Calculated properties

Compound, Symmetry, Case, Method, Remark, Result
HfZrO4, Pc, "W–Sr complex (W_Hf–Sr_Hf), polar orthorhombic phase, Hf and Zr in alternate (001) planes, charge +1, spin 1/2, about C1 symmetry, nucleus: Sr with 8 O at 2.31 to 3.04 Å, part of the defect, 2.32 Å from the atom with the most spin", hybrid DFT (HSE06), this charge is never the stable one, net f spin on the atom (in its PAW sphere) 0.003 electrons
a Si dangling bond (backed by two Si and one Ge) with P in place of the Si near the interface of SiO2 on Si0.5Ge0.5(001) strained to Si, -, 0.8 Å into the Si0.5Ge0.5 from interface 2, DFT (r2SCAN), one site in one model; not checked against measurements, passivation reaction energy (negative if exothermic) exchanging atoms with black P and Si (Fermi level at mid-gap of Si0.5Ge0.5) -1.25 eV
H2O on the Al/Ru-terminated (110) surface of RuAl, -, -, detailed balance with unit sticking on rev-vdW-DF2, this method missed its lab check on binding energies, log10 of the desorption rate constant in s⁻¹ (200 °C) 9.8; log10 of the desorption rate constant in s⁻¹ (300 °C) 10.6; log10 of the desorption rate constant in s⁻¹ (400 °C) 11.1
"In-Ga-Zn oxide (amorphous, 1:4:1 metal atomic ratio)", -, "O atom (neighbours Ga at 1.83 Å (which has 4 O), Ga at 1.88 Å (5 O), In at 2.14 Å (5 O)), defect-free, melt-quenched sample 2, broadened by 1 eV, energy scale aligned to the experimental peak of ZnO", r2SCAN with a full core hole, not checked against measurements; a learned potential made the glass, peak cross-section of the O K-edge absorption (1st of 5 peaks) 1.22 Mb; peak cross-section of the O K-edge absorption (2nd of 5 peaks) 0.75 Mb; peak cross-section of the O K-edge absorption (3rd of 5 peaks) 0.81 Mb; peak cross-section of the O K-edge absorption (4th of 5 peaks) 0.50 Mb; peak cross-section of the O K-edge absorption (5th of 5 peaks) 0.43 Mb
"In-Ga-Zn oxide (amorphous, 4:2:3 metal atomic ratio)", -, "O atom (of a hydroxyl; neighbours Zn at 2.10 Å (which has 4 O), In at 2.16 Å (6 O), In at 2.25 Å (6 O); H at 0.989 Å; 0.99 Å from the defect) at interstitial H (charge +1; as a hydroxyl; nearest metals Zn at 2.4 Å, Zn at 2.5 Å, Ga at 2.6 Å, In at 2.7 Å and In at 2.8 Å), 1 eV line broadening, absolute energy scale set by the measured peak of ZnO", r2SCAN with a full core hole, not checked against measurements; a learned potential made the glass, peak cross-section of the O K-edge absorption (the only peak) 1.22 Mb
anatase TiO2, I41/amd, "O-site N (N_O), total magnetic moment 0 μB for q = +7 and 1 μB for q = +6", DD-r2SCAN, "it has rearranged away from the named sites; the same atoms are lower as another defect; one charge is never the lowest (negative U); an unsure charge correction; one vibration describes it poorly; from an extrapolated curve; such barriers missed their lab check, and real ones can be far lower", classical capture barrier from the configuration-coordinate curves (electron capture at charge +7) 0.05 eV
gaseous Ga(OAc)3, -, name: tris(acetato)gallium, binary-encounter-Bethe (BEB) theory on G0W0 levels//ωB97X-D3(BJ), not checked against measurements, electron energy at the peak of the ionization cross section 90 eV
"loss of one Br atom from adsorbed SiH2Br to the surface, forming SiH2* and Br*, on Si-terminated Mo5Si3(110)", -, -, harmonic transition-state theory on optB88-vdW//rev-vdW-DF2, the same calculation in rev-vdW-DF2 missed its lab check on barriers, "log10 of the forward rate constant in s⁻¹ (200 °C) 4.7; log10 of the forward rate constant in s⁻¹ (300 °C) 6.1; log10 of the forward rate constant in s⁻¹ (400 °C) 7.1; log10 of the backward rate constant in s⁻¹ (300 °C, per site at unit coverages) 3.1"
"perovskite BaTiO3:K,Ta with 4 K_Ba and 4 Ta_Ti per 8 formula units", -, "disorder modeled by one SQS, zero external stress, Cc space group, a ≤ b ≤ c in pseudocubic notation", DFT (LDA), not checked against measurements, lattice constant a 3.952 Å; lattice constant b 3.968 Å; lattice constant c 3.968 Å; volume per formula unit 62.21 Å³; mean bond angle at the anions that join octahedra 175.8 degrees; largest deviation of a cell angle from 90° 0.1 degrees
the reaction N2H4* + F* → NH2NH* + HF* on Ru(0001) precovered with 11.8 F per nm², -, 1.02 nm² cell, rev-vdW-DF2, this method missed its lab check on clean surfaces' barriers; it binds differently on the clean surface, "energy of the transition state less that on the clean surface, both relative to the gas 0.23 eV"
α-Al2O3, R-3c, "Al-site Os (Os_Al), charge +2, spin 3/2, about C3 symmetry, nucleus: O with 4 Al at 1.79 to 1.98 Å, 3.81 Å from the atom with the most spin, mean of 3 alike", PBEsol on HSE06 geometries, -, isotropic ¹⁷O hyperfine coupling a -1.32 MHz; axial ¹⁷O hyperfine coupling b (A∥ = a + 2b) -0.57 MHz; quadrupole coupling eQVzz/h of ¹⁷O 2.11 MHz; net spin on the atom (in its Voronoi cell) 0.008 electrons
a parallel bilayer of CdI2-type ZnBr2 on SnS2 sliding from AbC AbC to AbC BcA stacking, -, "sites lettered from the bottom, anions in capitals, strained to a common lattice", optB86b-vdW, not checked against measurements; sensitive to the choice of valence shells, interlayer binding energy (in AbC AbC stacking) 18.20 meV/Å²; sliding barrier (out of AbC AbC stacking) 16.38 meV per unit cell; sliding barrier per area (out of AbC AbC stacking) 1.386 meV/Å²; sliding barrier (out of AbC BcA stacking) 10.11 meV per unit cell; peak interlayer shear stress (out of AbC AbC stacking) 300 MPa
distorted form of the adsorbate-free c-TaN(100) surface, -, "C atom (bonded to 2 F and C, and to Ta of the surface; C-F 1.38 to 1.42 Å, C-C 1.53 Å, C-surface Ta 2.27 Å) of intact adsorbed hexafluorobutadiene, adsorbate coverage of 0.65 per nm²", PBEsol ΔSCF on r2SCAN+rVV10 geometries, "its lab check passed, but had no case like this; the thin slab distorts; the surface is metastable, as it has a lower form; the slab is probably too thin, so it may be 0.4 eV off; at best metastable, as a reacted form is lower", "core-level C 1s binding energy (from the Fermi level, calibrated to one measured line) 288.16 eV"
NbC, Fm-3m, "(111) surface, 15.5 Å slab, with a stepped cut in a cell of 6.34 × 6.34 Å at 60°, on one of the slab's two faces, for the C atom 0.32 Å below the outermost atom", DFT (r2SCAN), r2SCAN probably overstates the clean faces' magnetism; may depend on the slab's thickness, Bader charge (the lower of its 2 distinct values) -0.49 e; Bader charge (the higher of its 2 distinct values) -0.40 e; shortest C-C distance (the lower of its 2 distinct values) 1.318 Å; shortest C-C distance (the higher of its 2 distinct values) 1.328 Å
interstitial H in amorphous In-Ga-Zn oxide (In:Ga:Zn = 1:1:2), -, 162-atom sample no. 1, r2SCAN + transition-state theory, a learned potential made the glass; not checked against measurements, ratio of the proton's diffusivity to the deuteron's (at 100 °C) 2.4
"diamond(100)-(2×1), with one H on each dimer atom, after replacing 15.8 H per nm² by F", -, "removal of one surface atom as CF(g), surface area of 1.01 nm² per cell", RPBE//r2SCAN+rVV10, not checked against measurements; an upper bound, "removal energy (at the easiest site found, with any ligands taken from the surface) 7.42 eV"